DFT results

According to DFT (r2SCAN), rhombohedral NaScAg2Cl6 [R3] (+1.5% (0001) biaxial strain) has an E(ε) − E(0) of 1.568 meV per atom and an average in-plane stress (tensile positive) of 0.705 GPa.
According to DFT (r2SCAN), AlBP2 [R3m] (+1% uniaxial strain along [0001]) has an E(ε) − E(0) of 1.305 meV per atom and a uniaxial normal stress (compression negative) of 2.690 GPa.